compound  space group  case  method  remark  result
Mo(110) with no preadsorbed species  -  band of the C-H stretch of CH3 bonded to C (the lower in wavenumber of 2 such; one mode per cell) at the reacting site before the step Et* → CH2=CH2* + H* (earlier: Et is adsorbed alone), 1.1 nm² per periodic cell  rev-vdW-DF2  not checked against measurements  infrared intensity (per cell, field normal to the surface) 7.7 km/mol
hexagonal Ta5N6  P63/mcm, no. 193  C interstitial migration, C on the N site with that N atom displaced, fastest direction, in the (001) plane, 1 bar each of CH4 and H2, dilute limit, no compound formation  r2SCAN + harmonic transition-state theory  not checked against measurements; the real crystal is probably full of vacancies, unlike this ideal one  log10 of the permeability in atoms/(m s) (100 °C) -78.3; log10 of the permeability in atoms/(m s) (400 °C) -30.7; log10 of the permeability in atoms/(m s) (800 °C) -8.4
amorphous oxide with a metal composition of In:Ga:Zn = 2:1:3  -  O atom (bonded to 1 In, 1 Ga and 1 Zn; 2.89 Å from the defect) at an O vacancy holding one H (charge -1; as H on metal; the missing O was bonded to 2 In, 1 Ga and 1 Zn; nearest metals In at 1.8 Å, In at 2.2 Å, Ga at 2.4 Å, Zn at 2.8 Å and Zn at 3.4 Å)  LAK on r2SCAN geometries  such values missed their lab check; a learned potential made the glass; it may ionize in a larger cell; metals trap two of the electrons, and in HSE06 such forms are almost never as stable as charge +1; includes a lasting rearrangement of the glass  quadrupole coupling C_Q of ¹⁷O -2.15 MHz
orthorhombic (oIII, Pca2_1) ZrO2 with 1.56% of its oxygen sites left vacant without charge compensation  -  (111) film strained -2% biaxially, Zr32O63 model cell, polarization reversed uniformly by way of the tetragonal structure  r2SCAN meta-GGA  the same calculation in r2SCAN+rVV10 missed its lab check; real films switch at far lower fields  intrinsic coercive field from the path's steepest slope (forward) 7.9 MV/cm; intrinsic coercive field from the path's steepest slope (backward) 8.0 MV/cm